{"compound": "Ge₂Sn₂TeSSe₂", "space_group": "Cm, monoclinic", "method": "HSE", "remark": "doubtful: it includes the strain energy of another functional's geometry", "energy of mixing from GeSnSSe and GeSnTeSe in the Cm structure [meV/atom]": 20.15}